When the AuAlS₂(110) surface [P2/c] (6.3 Å film) is calculated with DFT (r2SCAN), the surface energy is 0.4 J m⁻².
We ran DFT (PBEsol) on the Pb₂Cd₂S₃Te(010) surface [Cm] (10.2 Å film) (remark: doubtful: the cells may differ in a second way, such as a distortion that only some of them made, so their differences needn't come from the stated change) and found that its surface energy is 0.4 J m⁻².
We ran DFT (LDA) on the (001) surface of MnCoPt2Ni2 [P2/m] (6.3 Å film) (remark: doubtful: it includes the strain energy of another functional's geometry) and found that its surface energy is 1.8 J m⁻².
We ran HSE12s on the (110) surface of Ta8Sn [I4/mmm] (13.9 Å film) (remark: doubtful: it includes the strain energy of another functional's geometry) and found that its surface energy is 3.1 J m⁻².
When the Ni3Sn-type Ti₃In(10-10) surface (5.1 Å film) is calculated with hybrid DFT (HSE06) (remark: doubtful: it includes the strain energy of another functional's geometry), the surface energy is 1.7 J m⁻².
We ran hybrid DFT (HSE06) on the (111) surface of vacancy-ordered double perovskite Cs2TeBr6 [Fm-3m] (18.8 Å film) and found that its surface energy is 0.0 J m⁻².
We ran BEEF-vdW on the Ta₄Nb₂C₅(110) surface [C2/m] (13.5 Å film) (remark: doubtful: it includes the strain energy of another functional's geometry) and found that its surface energy is 2.9 J m⁻².
We ran DFT (r2SCAN) on the Ti₅WZn₂(100) surface [I4/mmm] (11.3 Å film) and found that its surface energy is 2.1 J m⁻².
We ran PET-OMAD-S (machine-learned potential) on the CuGe₂P₃(010) surface [Cc] (17.0 Å film) and found that its surface energy is 0.8 J m⁻².
When the (110) surface of AuCu2 [I4/mmm] (4.3 Å film) is calculated with N12 (remark: doubtful: it includes the strain energy of another functional's geometry), the surface energy is 1.1 J m⁻².
We ran r²SCAN+D3(BJ)-ATM on the (001) surface of UMoC2 [Pnma] (11.0 Å film) and found that its surface energy is 3.3 J m⁻².
We ran DFT (PBEsol) on the CaLaZnIn(110) surface [F-43m] (5.3 Å film) and found that its surface energy is 0.8 J m⁻².
When the (100) surface of Ti6C2N [P42/mnm] (9.9 Å film) is calculated with HSE12s (remark: doubtful: it includes the strain energy of another functional's geometry), the surface energy is 3.0 J m⁻².
When the SrMg₂Pt(11-20) surface [R3m] (6.9 Å film) is calculated with vdW-DF3-opt1 (remark: doubtful: it includes the strain energy of another functional's geometry), the surface energy is 0.8 J m⁻².
When the Ta₂NbMo₃(110) surface [P4/mmm] (6.8 Å film) is calculated with PET-OMat-S (machine-learned potential), the surface energy is 2.6 J m⁻².
When the CsRbH₂Cl₄(100) surface [I422] (3.6 Å film) is calculated with r²SCAN+SOC (remark: doubtful: it includes the strain energy of another functional's geometry), the surface energy is 0.1 J m⁻².
We ran PBEsol+U on the MgZnTe₂(010) surface [Pna2₁] (17.7 Å film) (remark: doubtful: it includes the strain energy of another functional's geometry) and found that its surface energy is 0.3 J m⁻².
When the Ni₃Sn₂(10-11) surface [R-3m] (13.2 Å film) is calculated with r²SCAN+rVV10 (remark: doubtful: it includes the strain energy of another functional's geometry), the surface energy is 1.5 J m⁻².
We ran DFT (PBEsol) on the Co₄Pt₅Cu(101) surface [P4/mmm] (10.6 Å film) and found that its surface energy is 2.4 J m⁻².
When the Zr₂Co₂Al(010) surface [Immm] (13.0 Å film) is calculated with r²SCAN+rVV10, the surface energy is 2.4 J m⁻².
When the Ga₃PAs₂(100) surface [C2] (5.9 Å film) is calculated with vdW-DF-cx (remark: doubtful: it includes the strain energy of another functional's geometry), the surface energy is 0.9 J m⁻².
When the (100) surface of Pd5Au [C2/m] (9.0 Å film) is calculated with DFT (PBEsol), the surface energy is 1.6 J m⁻².
When the Ru₃CuAl₈(010) surface [Immm] (12.5 Å film) is calculated with DFT (PBEsol), the surface energy is 1.7 J m⁻².
We ran DFT (r2SCAN) on the Mg₄Zr₅(100) surface [I4/mmm] (18.8 Å film) and found that its surface energy is 1.6 J m⁻².